Simulation summary

HSE06 gives gold diffusing interstitially in cubic BAs (path: the lowest for long-range travel, charge +1) (remark: not checked against measurements) a lowest principal component of the activation elastic dipole tensor, transition state minus the orientation average of the ground state (positive if the crystal expands) of -9.2 eV, an intermediate principal value of the saddle-point elastic dipole tensor relative to the orientation-averaged ground state (positive = expansive) of 8.8 eV and a largest principal value of the saddle-point elastic dipole tensor relative to the orientationally averaged ground-state dipole tensor (positive for lattice expansion) of 13.4 eV.
RPBE gives hexagonal TaN in P-6m2, #187 (WC-type crystal, [2-1-13] tensile test, cell otherwise free to relax) a σ_true (tension, ε = 1%) of 5.28 GPa, a σ_true (tension, ε = 2.5%) of 12.5 GPa, a σ_true (tension, ε = 5%) of 22.6 GPa, a σ_true (tension, ε = 7.5%) of 30.4 GPa, a σ_true (tension, ε = 10%) of 36.2 GPa and a σ_true (tension, ε = 12.5%) of 39.8 GPa.
transition-state theory on rev-vdW-DF2//r2SCAN+rVV10 predicts that the reaction O-H* + ZnEt2 → O-ZnEt* + C2H6 (first ligand exchange) on hydroxylated hexagonal La2O3(0001), with 10.0 OH per nm² (1.20 nm² cell) (remark: r2SCAN+rVV10 missed its lab check on barriers) has a log10[k(100 °C)/s⁻¹], starting from the adsorbed state of 3.1, a log10[k(200 °C)/s⁻¹], starting from the adsorbed state of 5.0, a log10[k(300 °C)/s⁻¹], starting from the adsorbed state of 6.2 and a log10[k(400 °C)/s⁻¹], starting from the adsorbed state of 7.1.
RPBE//rev-vdW-DF2 predicts that the reaction SiH4* → SiH3* + H* on Si-terminated CoSi2(111) precovered with 3.4 (EtCp) per nm² (1.49 nm² cell) (remark: the layer has a lower arrangement that the search missed; the barrier may be too high, as the path starts above the reactants' lowest state; DFT didn't follow the whole path; the reactant is unbound in this method, so this means little) has an activation energy (Ea) relative to the adsorbed reactant state of 0.93 eV.
r2SCAN ΔSCF predicts that an In atom (with a share of the trapped electrons; neighbours O at 2.15, 2.18, 2.18 and 2.22 Å; nearest metal In at 2.90 Å; 1.77 Å from the defect) at an O vacancy holding one H (charge -1; as H on metal; the missing O was bonded to 4 In; nearest metals In at 1.7 Å, In at 1.8 Å, In at 2.2 Å, In at 2.4 Å and Zn at 3.2 Å) in amorphous In-Ga-Zn oxide (In:Ga:Zn = 5:1:3) (remark: not checked against measurements; a learned potential made the glass; it may ionize in a larger cell; metals trap two of the electrons, and in HSE06 such forms are almost never as stable as charge +1; without the cell's charged background, about 0.2 eV higher per unit of positive charge) has an In 3d BE shift vs. mean In BE of the defect-free film of -0.29 eV.
r2SCAN+rVV10//rev-vdW-DF2 predicts that the reaction SiHBr3* → SiBr3* + H* on Si-terminated HfSi(210) (axes b < c < a) (remark: the same calculation in rev-vdW-DF2 missed its lab check; it probably has a faster way to split) has an activation energy (Ea) relative to the adsorbed reactant state of 0.01 eV and a transition-state energy referenced to the vapour-phase reactant of -2.05 eV.
r2SCAN on HSE06 geometries gives Mg on Ga's site next to a vacancy of P in zinc-blende GaP in F-43m (charge -1, spin 1/2, about Cs symmetry, nucleus: P with 4 Ga at 2.35 to 2.38 Å, 2.38 Å from the atom with the most spin, mean of 2 alike) a Voronoi atomic spin population ρ of 0.067 electrons.
DD-r2SCAN predicts that B on Mg's site in MgO in Fm-3m (net spin 0 μB at charge +1 and 1 μB at charge 0) (remark: from an extrapolated curve; such barriers missed their lab check, and real ones can be far lower) has a classical electron capture barrier at charge +1 from the configuration coordinate diagram of 0.01 eV and a Marcus barrier for electron capture in charge state +1 of 0.01 eV.